Computed values

wurtzite gallium nitride in P63mc, #186, F(i)–Mg(Ga), charge -1, spin 1/2, about Cs symmetry, nucleus: Ga with 4 N at 1.94 to 1.95 Å, 4.15 Å from the atom with the most spin, mean of 2 alike
functional: HSE06
remark: the isotropic part lacks core polarization
⁶⁹Ga principal hyperfine coupling constant (smallest in magnitude): 0.12 MHz
intermediate-magnitude principal value of the ⁶⁹Ga hyperfine tensor: -4.49 MHz
principal value of A(⁶⁹Ga) with the greatest magnitude: -4.92 MHz